Calculated properties

## In2SiS (space group P-4m2)
HSE06 results
lattice parameter a: 4.371 angstrom
cell parameter along the c axis: 5.695 angstrom
density ρ: 4.422 g/cm^3
mean nearest-neighbour distance: 2.582 angstrom
mean interatomic distance between silicon and its 4 nearest neighbouring atoms: 2.554 angstrom

## Fe3Pt2Ni5 (space group P4/mmm), Al substituting for Ni (site 2 of 3), 20% Al
PBEsol results
lattice parameter a: 2.634 angstrom
cell parameter along the c axis: 17.29 angstrom
avg. dopant–NN distance (12 neighbors): 2.598 angstrom
volume change per atom: 2.131 %

## Ta2VN3 (space group P-6m2), F dopant on a N site (next to 6 Ta), substitution level 1/12
r2SCAN results
lattice parameter a: 2.894 angstrom
cell parameter along the c axis: 8.505 angstrom
avg. dopant–NN distance (6 neighbors): 2.296 angstrom
volume change per atom: 1.444 %

## CaAu3Zn3 (space group P63/m)
r2SCAN results
lattice parameter a: 8.436 angstrom
cell parameter along the c axis: 4.149 angstrom
density ρ: 10.74 g/cm^3
mean nearest-neighbour distance: 2.655 angstrom
min. internuclear distance: 2.614 angstrom

## Sc3SiC (space group Pm-3m), Sn dopant on a Si site, substitution level 1/8
r2SCAN results
lattice parameter a: 4.431 angstrom
avg. dopant–NN distance (12 neighbors): 3.189 angstrom
volume change per atom: 0.862 %

## CsCl-type ruthenium monosilicide (space group Pm-3m), Cr dopant on a Ru site, substitution level 1/16
r2SCAN results
lattice parameter a: 2.910 angstrom
avg. dopant–NN distance (8 neighbors): 2.450 angstrom
volume change per atom: -0.675 %

## AgCoF4 (space group Cmmm)
r2SCAN results
remark: not the ground state
lattice parameter a: 7.282 angstrom
cell parameter along the b axis: 7.298 angstrom
cell parameter along the c axis: 3.101 angstrom

## 8H-carborundum, Nb dopant on a Si site (site 2 of 4), 4.17% Nb doping
r2SCAN results
lattice parameter a: 3.093 angstrom
cell parameter along the c axis: 20.27 angstrom
avg. dopant–NN distance (4 neighbors): 2.049 angstrom
volume change per atom: 1.634 %

## MgAgSe2O6 (space group C2/m)
r2SCAN results
lattice parameter a: 8.336 angstrom
cell parameter along the b axis: 5.442 angstrom
cell parameter along the c axis: 6.479 angstrom

## IrGaO4 (space group I4_1md)
r2SCAN results
lattice parameter a: 6.334 angstrom
cell parameter along the c axis: 6.143 angstrom

## K2Ti2O5 (space group C2/m)
r2SCAN results
lattice parameter a: 11.37 angstrom
cell parameter along the b axis: 3.783 angstrom
cell parameter along the c axis: 6.617 angstrom

## SnGeSe4 (space group P-42c)
HSE06 results
lattice parameter a: 6.029 angstrom
cell parameter along the c axis: 9.856 angstrom